monoclinic indium gallium zinc oxide (P2/m), Li–N complex (LiZn–NO), Ga and Zn ordered in rows, charge +3, spin 1/2, on the O site with 2 Ga and 2 Zn at a mean 1.99 Å, about C1 symmetry, nucleus: Li with 2 O at 1.74 to 1.80 Å, 1 N at 1.86 Å and 1 Ga at 2.59 Å, part of the defect, 1.86 Å from the atom with the most spin
functional: DFT-HSE06
isotropic ⁷Li hyperfine coupling a: 23.2 MHz
axial ⁷Li hyperfine coupling b (A∥ = a + 2b): 4.66 MHz
quadrupole coupling eQVzz/h of ⁷Li: -0.35 MHz
field-gradient asymmetry η: 0.57
net spin on the atom (in its Voronoi cell): 0.026 electrons
net s spin on the atom (in its PAW sphere): 0.003 electrons

wurtzite gallium(III) nitride (P63mc), Li atom occupying a Ga lattice site (LiGa), charge +1, spin 3/2, about Cs symmetry, nucleus: Li with 4 N at 1.95 to 2.20 Å, part of the defect, 2.13 Å from the atom with the most spin
functional: DFT-HSE06
remark: a lower, rearranged state exists; the ground state is unsure
isotropic ⁷Li hyperfine coupling a: -2.53 MHz
axial ⁷Li hyperfine coupling b (A∥ = a + 2b): -0.70 MHz
quadrupole coupling eQVzz/h of ⁷Li: 0.21 MHz
field-gradient asymmetry η: 0.08
net spin on the atom (in its Voronoi cell): 0.112 electrons
net s spin on the atom (in its PAW sphere): -0.001 electrons